First-principles data

* Tl2CaPtO6 (P2_1/c): r²SCAN Tl 6s orbital occupancy per atom 0.9, mean energy of the filled thallium 6s states measured from the valence band edge -5.52 eV, Tl 6p orbital occupancy per atom 0.7, mean energy of the filled thallium 6p states measured from the valence band edge -3.53 eV, Pt 5d orbital occupancy per atom 7.5, mean energy of the filled platinum 5d states measured from the valence band edge -3.69 eV